[PBEsol+DMFT] AlNi2P(010) surface [P21/c], film 5.4 angstroms in thickness: largest persistent d-electron local moment in the paramagnet = 0.053 μB, largest instantaneous d-shell magnetic moment = 1.000 μB, quasiparticle mass renormalization = 1.177
[PBEsol+DMFT] VMo3Se8 [P-6m2], neutral Mo monovacancy (site 1 of 2), 36-site supercell: largest persistent d-electron local moment in the paramagnet = 0.589 μB, largest instantaneous d-shell magnetic moment = 1.878 μB
[PBEsol+DMFT] Cu3AsS4 [I-42m], substitutional Cr impurity at the As site, 1/4 substitution: largest persistent d-electron local moment in the paramagnet = 1.604 μB, largest instantaneous d-shell magnetic moment = 2.440 μB
[PBEsol+DMFT] TlMnCl3 [Pnma], (010) surface, 5.6 Å film: largest persistent d-electron local moment in the paramagnet = 4.857 μB, largest instantaneous d-shell magnetic moment = 4.871 μB
[PBEsol+DMFT] PtCo2Fe(110) surface [P4mm], film 5.6 angstroms in thickness: largest persistent d-electron local moment in the paramagnet = 2.726 μB, largest instantaneous d-shell magnetic moment = 2.898 μB
[PBEsol+DMFT] Al2CrNb3C2 [P3m1], neutral C monovacancy (next to 6 Nb), 32-site supercell: largest persistent d-electron local moment in the paramagnet = 0.329 μB, largest instantaneous d-shell magnetic moment = 1.983 μB
[PBEsol+DMFT] Co3AuN [Pm-3m]: largest persistent d-electron local moment in the paramagnet = 0.998 μB, largest instantaneous d-shell magnetic moment = 1.653 μB
[PBEsol+DMFT] L12-ordered PtFe3: largest persistent d-electron local moment in the paramagnet = 2.276 μB, largest instantaneous d-shell magnetic moment = 2.645 μB
[PBEsol+DMFT] FeZr3Hf3Se2 [P31m]: largest persistent d-electron local moment in the paramagnet = 0.225 μB, largest instantaneous d-shell magnetic moment = 1.764 μB, quasiparticle mass renormalization = 1.077
[PBEsol+DMFT] Fe2Pt3Al [Cmmm], (010) surface, 11.7 Å film: largest persistent d-electron local moment in the paramagnet = 2.865 μB, largest instantaneous d-shell magnetic moment = 2.993 μB
[PBEsol+DMFT] iron vanadate [I-4m2], substitutional Sn impurity at the vanadium site, 1/4 substitution: largest persistent d-electron local moment in the paramagnet = 4.333 μB, largest instantaneous d-shell magnetic moment = 4.408 μB
[PBEsol+DMFT] TaTiBa2O6 [Fm-3m]: largest persistent d-electron local moment in the paramagnet = 0.383 μB, largest instantaneous d-shell magnetic moment = 1.309 μB
[PBEsol+DMFT] H4CrO2Cl2 [C2/m], S substituting for O, 1 in 6 (remark: not the ground state): largest persistent d-electron local moment in the paramagnet = 3.929 μB, largest instantaneous d-shell magnetic moment = 3.987 μB
[PBEsol+DMFT] SnFe2Zr [Fm-3m]: largest persistent d-electron local moment in the paramagnet = 0.214 μB, largest instantaneous d-shell magnetic moment = 1.704 μB, quasiparticle mass renormalization = 1.591
[PBEsol+DMFT] NiCo2Fe [P3m1], substitutional Zn impurity at the Co site (site 2 of 6), Zn doping level: 16.7%: largest persistent d-electron local moment in the paramagnet = 1.576 μB, largest instantaneous d-shell magnetic moment = 2.280 μB
[PBEsol+DMFT] MgRh2Si [Fm-3m], (110) surface, 4.2 Å film: largest persistent d-electron local moment in the paramagnet = 0.045 μB, largest instantaneous d-shell magnetic moment = 1.087 μB, quasiparticle mass renormalization = 1.106
[PBEsol+DMFT] PbCo8Mn4Sb3 [Pm-3m]: largest persistent d-electron local moment in the paramagnet = 3.624 μB, largest instantaneous d-shell magnetic moment = 3.757 μB
[PBEsol+DMFT] Mn2Co4AlSn [C2/m]: largest persistent d-electron local moment in the paramagnet = 3.371 μB, largest instantaneous d-shell magnetic moment = 3.561 μB
[PBEsol+DMFT] CrTi2CN2 [I4mm] (remark: not the ground state): largest persistent d-electron local moment in the paramagnet = 2.404 μB, largest instantaneous d-shell magnetic moment = 2.807 μB
[PBEsol+DMFT] TaHf2S4Te2 [P3m1], substitutional vanadium impurity at the Ta site, 1/4 substitution: largest persistent d-electron local moment in the paramagnet = 2.686 μB, largest instantaneous d-shell magnetic moment = 2.953 μB
[PBEsol+DMFT] Mn6HfGe6 [P6/mmm], neutral Mn antisite on the Ge site (site 1 of 3), 39-site supercell: largest persistent d-electron local moment in the paramagnet = 2.437 μB, largest instantaneous d-shell magnetic moment = 3.000 μB
[PBEsol+DMFT] FeRuLa2Si4 [Amm2]: largest persistent d-electron local moment in the paramagnet = 0.412 μB, largest instantaneous d-shell magnetic moment = 1.750 μB, quasiparticle mass renormalization = 1.248
[PBEsol+DMFT] V3Ag2S6Te [P-62m], substitutional Zn impurity at the Ag site, 1/6 substitution: largest persistent d-electron local moment in the paramagnet = 0.264 μB, largest instantaneous d-shell magnetic moment = 1.824 μB
[PBEsol+DMFT] ZnAl2GaCo3 [C2/m]: largest persistent d-electron local moment in the paramagnet = 0.226 μB, largest instantaneous d-shell magnetic moment = 1.332 μB, quasiparticle mass renormalization = 1.477